Within GGA-PBEsol, Ag2HgSiSe4 (Pmn21, No. 31) is found to have a formation energy per atom of -0.24 eV/atom.
Pb2Sb2S3Po2 (P-3m1, No. 164) was studied in HSE, where its average electron effective mass equals 0.08 m_e.
Within optB88-vdW, Li8Sn (I4/mmm, No. 139) (remark: doubtful: it includes the strain energy of another functional's geometry) is found to have a formation energy per atom of -0.18 eV/atom.
Sc2Si4O11 (P-1, No. 2) (under an applied pressure of 1.5 GPa) was studied in GW (G₀W₀@HSE06), where its calculated energy band gap equals 7.70 eV.
Within r²SCAN, ZrAl3-type Pd3In (I4/mmm) (-1.5% biaxial strain in the (110) plane) is found to have an average volume per atom of 15.9 A^3/atom.
Within r²SCAN, KScIn2Br6 (R3, No. 146) is found to have an average volume per atom of 35.7 A^3/atom.
TaNO2F6 (C2/m, No. 12) (under an applied pressure of 1 GPa) was studied in HSE06+D3, where its average volume per atom equals 13.7 A^3/atom.
Ru3Ni3GeSi5 (P4mm, No. 99) was studied in r²SCAN, where its calculated energy band gap equals 0.00 eV.
Au2AgCu2In (P3m1, No. 156) was studied in SevenNet-0 (machine-learned potential), where its formation energy per atom equals 0.02 eV/atom.
Within WC, SrAuP (P63/mmc, No. 194) is found to have a shear modulus (VRH average) of 41.94 GPa, a polycrystalline Young's modulus (Hill) of 105.4 GPa, a C11 of 167.5 GPa, a C12 of 65.00 GPa, a C13 of 33.16 GPa and a C33 of 91.73 GPa.
HfFeSb (P63mc) was studied in SCAN+rVV10, where its density of states within about 0.2 eV of the Fermi energy equals 0.388 states/eV per atom, its spin polarization around the Fermi energy equals -1.09 % and its highest spin magnetic moment among all atomic sites equals 1.540 μ_B.
Within r²SCAN, YCo2NiGa4 (R-3m, No. 166) (-0.5% uniaxial strain parallel to [0001]) is found to have a strain averaged over the two transverse directions of 0.096 %.
Within TM, CaMn2N3 (Cmcm, No. 63) is found to have a density of states within about 0.4 eV of the Fermi energy of 0.590 states/eV per atom.
Within rVV10, LiTlO (C2/m, No. 12) is found to have an average electron effective mass of 0.33 m_e.
Within MS1, N (C2221, No. 20) (under an applied pressure of 1.5 GPa) is found to have a 50th-percentile optical transition energy of 12.05 eV.
Hf3CrAl2C2 (P3m1, No. 156) was studied in SevenNet-0 (machine-learned potential), where its C44 equals 68.79 GPa, its Voigt-Reuss-Hill Poisson ratio ν_VRH equals 0.309, its longitudinal wave speed cL in a polycrystal equals 4.811 km/s, its polycrystalline transverse sound velocity equals 2.527 km/s and its Debye temperature ΘD from the average sound velocity equals 339.6 K.